Computed values

We ran TASK on r2SCAN geometries on AlAs:Ge (F-43m, [Ge] = 1.4×10²¹ cm⁻³, 6.25% of the As sublattice) (periodically doped with neutral impurities, r2SCAN cell parameters from before doping, excluding SOC) (remark: not checked against measurements) and found that its Fermi level position below the valence band maximum of the undoped host at the same hole concentration with a jellium background is 0.231 eV.

When Ge-site-doped SiGe (F-43m) with 3.7×10²⁰ V atoms per cm³ (1.56% of that sublattice) (neutral dopants arranged periodically in an ordered alloy, fixed undoped r2SCAN cell, without spin-orbit interaction) is calculated with LAK on r2SCAN geometries (remark: not checked against measurements), the E_VBM − E_F (pristine host, rigid bands, equal hole concentration) is 0.187 eV and the rigid-band DOS at E_F of the host at the same p-type carrier concentration is 3.1e+21 per eV per cm³.